We ran PET-OMat-S (machine-learned potential) on hexagonal La2O3 (biaxial ε∥ = +1%, (11-20) plane) and found that its strain energy is 1.498 meV/atom and its average of the two in-plane principal stresses (tension taken as positive) is 1.417 GPa. We ran DFT-HSE06 on Cl6 Li2 Mn1 Pb1 (P-1) (120° spiral magnetic order) and found that its maximum local spin moment is 4.549 Bohr magnetons and its energy relative to the ferromagnetically initialized state is -0.320 meV per Mn atom.